Calculated properties

| crystal | case | theory | remark | result |
|---|---|---|---|---|
| amorphous InGaZnO4 (cooled at 270 K/ps) | O atom (bonded to 2 In and 1 Ga; 2.19 Å from the defect) at an O vacancy (charge 0; the missing O was bonded to 1 In and 2 Ga; nearest metals Ga at 1.7 Å, In at 2.0 Å, Ga at 2.1 Å, Ga at 3.0 Å and Zn at 3.3 Å) | HSE06 on r²SCAN geometries | such values missed their lab check; a learned potential made the glass | ¹⁷O quadrupolar coupling constant C_Q 4.22 MHz |
| substrate-free HfO2 film with a thickness of 8 cation layers, cut parallel to the (101) plane of the polar Pca21 crystal | polar axis: c, surface substitution: one O by 2 F, substitutions per face: 3, cell area: 36 Å² | r²SCAN+rVV10 | not checked against measurements; it may have no barrier to the lower form; only metastable | average nearest-neighbour bond length in cation plane 7 starting from the polarisation's positive face 2.125 Å; average nearest-neighbour bond length in cation plane 8 starting from the polarisation's positive face 2.056 Å |
| SiMe3F adsorbed on TiN(111), with a full layer of NH in the places of the next N | undissociated, 1.08 molecules/nm² | r²SCAN+rVV10 | an idealized termination | surface distortion energy 0.02 eV; energy cost of distorting the adsorbate from its free geometry to its adsorbed geometry 0.00 eV; adsorbate-slab interaction energy, excluding deformation energies -0.46 eV; nonlocal vdW term of the adsorption energy -0.33 eV |
| gaseous CF3CF2CO | - | ωB97M-V//ωB97X-D3(BJ) | not checked against measurements | adiabatic electron affinity EA_ad 1.78 eV |
| single F-for-Ir substitution in the uppermost atomic plane of Ir(111) | F moves off-site on relaxation | rev-vdW-DF2 | this method missed its lab check on pure metals | substitution energy ΔE_sub (F source: HF gas minus 0.5 H2, Ir sink: solid Ir) 1.66 eV; energy change on moving the impurity to this site from an equivalent site 4.4 Å below the surface -2.90 eV |
| clean Mo(110) single-crystal surface | ordered monolayer of the thiol C6H6S (R-SH → RS* + ½ H2, R = phenyl), 3.58 molecules/nm², 1 per cell | rev-vdW-DF2 | this kind of calculation missed its lab check | d_SAM (top uncoated-surface atom to top adsorbate atom, excl. H) 5.0 Å |
| pristine monoclinic ZrO2(-111) | Hf atom (in Cl2Hf; bonded to 2 Cl, and to 3 O of the surface) of the adsorbed product of the step HfCl3* → HfCl2* + Cl* (earlier: HfCl4 dissociates at its bond to Cl), at a coverage of 0.75/nm² | r²SCAN ΔSCF on r²SCAN+rVV10 geometries | not checked against measurements; the product may have lower forms; less sure for a transition metal in a compound | Hf 4f7/2 CLS relative to Hf coordinated to 4 Cl in an isolated HfCl4 molecule -2.34 eV; initial-state term of ΔEB(Hf 4f7/2) relative to Hf attached to 4 Cl in HfCl4 gas -1.13 eV; final-state relaxation contribution to the Hf 4f7/2 chemical shift from hafnium bonded to 4 chlorine atoms in the free HfCl4 molecule -1.21 eV |
| reaction Ru(C6H6)(chd)* → Ru(cyclo[CH2CHCHCHCHCH])(C6H6)* + H* on Ru(0001) precovered with 5.0 O per nm² | 1.59 nm² cell, chd: 1,3-cyclohexadiene | rev-vdW-DF2 | this method missed its lab check on clean surfaces' barriers; any barrier to entering the layer is left out | ETS − E(gas-phase reactant) -0.26 eV |
| OH-covered SiO2 (101) surface (α-cristobalite model) with 4.9 (Si-O)3Si-OH groups per nm² | etch step (*O)3Si(OH) + SF4(g) → (*O)3SiF + SF3(OH)(g) (SF4 replacing OH), cell area 1.63 nm² | transition-state theory on RPBE//r²SCAN+rVV10 | r2SCAN+rVV10 missed its lab check on barriers | log10 of the reaction rate per free site (s⁻¹) from the gas at 1 Torr and 25 °C -18.7; log10 of the reaction rate per free site (s⁻¹) from the gas at 1 Torr and 250 °C -10.6; log10 of the reaction rate per free site (s⁻¹) from the gas at 1 Torr and 600 °C -6.1 |
| Cd on B's site in free-standing monolayer h-BN | - | dielectric-dependent range-separated hybrid r²SCAN | the electrons may not be bound; such values missed their lab check | double acceptor level (-/2-) above Ev 7.72 eV; position of the -1/-2 defect transition level relative to E_vac -0.12 eV |
| (001)-(2×1) surface of Si, clean away from the reaction site | reaction AsHC(CH3)3* → AsH* + H* + CH2C(CH3)2(g) (β-hydride elimination; the group's β H atom goes to a surface Si atom that is two bonds from its site) at the two atoms of one dimer (Si-AsHC(CH3)3 and Si-H), surface supercell of 2.36 nm² | transition-state theory on r²SCAN+rVV10 | not checked against measurements; a bare dimer is flat rather than buckled in some state | log₁₀ of the first-order rate constant for barrier crossing at 400 °C, in s⁻¹ 3.8; log₁₀ of the first-order rate constant for barrier crossing at 600 °C, in s⁻¹ 5.9; log₁₀ of the first-order rate constant for barrier crossing at 800 °C, in s⁻¹ 7.3; log₁₀ of the first-order rate constant for barrier crossing at 1000 °C, in s⁻¹ 8.3 |
| the gas-phase dissociative ionization e⁻ + SbBr2 → SbBr⁺ + Br + 2 e⁻ | - | PBE0-D3(BJ)//ωB97X-D3(BJ) | not checked against measurements | 0 K thermochemical limit for the reaction 10.98 eV |